Calculated properties

HSE06+BSE gives rhombohedral calcium hafnium oxide (space group #161) a lowest direct exciton binding energy of 0.823 eV, a lowest bright exciton energy of 5.782 eV and a refractive index at 589 nm including excitonic effects of 2.034.
DFT-r2SCAN gives Ga2Al2BAs5 (space group R3m) (remark: doubtful) a c-axis phonon thermal conductivity κ$_{ph}$ at T = 300 K of 13.54 W/(m K).
PET-OMAD-S (machine-learned potential) gives orthorhombic PbSnMgTe$_3$ (space group #44) a formation enthalpy of -0.5 eV atom⁻¹.
DFT-PBEsol gives rhombohedral Zn$_7$Se$_5$Te$_2$ (space group #160) an elastic stiffness coefficient c$_{13}$ of 35.35 GPa, an elastic stiffness coefficient c$_{33}$ of 110.0 GPa, an elastic stiffness coefficient c$_{44}$ of 23.46 GPa, a Poisson's ratio (Voigt–Reuss–Hill average) of 0.303, a longitudinal wave speed c$_L$ in a polycrystal of 4.174 km/s and a speed of sound (shear waves, polycrystal) of 2.220 km/s.
RPA@PBEsol predicts that B2 RuV (remark: doubtful: it includes the strain energy of another functional's geometry) has a formation enthalpy of -0.3 eV atom⁻¹.
DFT (LDA) gives hexagonal NiRu$_2$ (space group #189) an average DOS within approximately ±0.2 eV of the Fermi level of 1.104 states/eV per atom.
OFR2 gives orthorhombic ScGeSe$_3$ (space group #36) (+0.5% (010) biaxial strain) an average DOS within approximately ±0.2 eV of the Fermi level of 0.261 states/eV per atom.
DFT-r2SCAN predicts that hexagonal AlNiPdHf (space group #186) has a unit cell dimension a of 4.160 angstrom, a length of lattice vector c of 8.299 angstrom, a crystallographic density D$_x$ of 9.895 g/cc and a mean distance to the closest neighbouring atom of 2.562 angstrom.
DFT-r2SCAN gives orthorhombic AlGa$_4$P$_4$As (space group #44) (remark: doubtful) an electron effective mass of 0.33 m₀.
DFT-PBEsol gives orthorhombic Ga$_2$PN (space group #26) a highest zone-center phonon frequency of the computed cell of 582.1 1/cm and a ΔH$_{mix}$ relative to GaN (P63mc) and GaP (P63mc) of 164.0 meV per atom.
GFN1-xTB (tight binding) predicts that rhombohedral Ge$_4$C (space group #160) (+2% (0001) biaxial strain) has a computed bandgap energy of 0.0 eV.
DFT-r2SCAN predicts that lithium niobate-type magnesium titanium trioxide (uniaxial [11$\bar{2}$0] strain of +2%) has a computed bandgap energy of 3.9 eV. Measurements on unstrained MgTiO3 (R-3) find a band gap of 3.7 eV (298 K).